Simulation summary

orthorhombic Sn3GeS4Se4 [#16] / DFT (LDA) / formation energy: -0.26 eV/atom
rhombohedral NaLiWO4 [#146] / PBE0 (remark: doubtful: it includes the strain energy of another functional's geometry) / energy of mixing from Li2WO4 and Na2WO4 in the R-3 structure: 1.760 meV/atom
rhombohedral Bi3Te4 [#166], nanosheet, 2-layer-thick film / r2SCAN+D4+SOC / work function: 4.63 eV
MoCr4Pt [F-43m], Fe substituting for Cr, 1 in 16 / optB88-vdW (remark: doubtful) / substitution energy: -0.18 eV